Simulation summary

compound & space group & case & theory & remark & result \\
\hline
petedunnite (CaZnSi2O6) & C2/c & self-trapped hole & DFT (r2SCAN) & - & trapping energy 0.58 eV; level above valence band 1.46 eV; distortion energy 0.88 eV; hopping barrier 0.05 eV \\
chalcopyrite CdSiSb$_2$ & - & self-localized hole & r²SCAN+rVV10 & no self-trapped carrier was found & trapping energy 0.00 eV \\
anorthite (CAS2) & P$\bar{1}$ & self-localized hole & DFT (r2SCAN) & - & trapping energy 1.08 eV; level above valence band 2.73 eV; distortion energy 1.65 eV \\
Cs2Ni3S4 & P63/mmc & self-trapped electron & r²SCAN+rVV10 & no self-trapped carrier was found & trapping energy 0.00 eV \\